HSE06 predicts that Fe on Ti's site in anatase TiO2 (space group I41/amd) (charge -1, spin 5/2, about D2d symmetry, nucleus: Ti with 6 O at 1.87 to 1.99 Å, 3.75 Å from the atom with the most spin, mean of 4 alike) (remark: hardly checked against measurements for such a metal) has a principal titanium-47 hyperfine parameter closest to zero of -0.36 MHz, a principal value of A(⁴⁷Ti) with the second-largest magnitude of -0.47 MHz, a largest-magnitude principal value of the ⁴⁷Ti hyperfine tensor of -0.98 MHz and a core-polarization contribution to the ⁴⁷Ti isotropic hyperfine coupling of 0.24 MHz.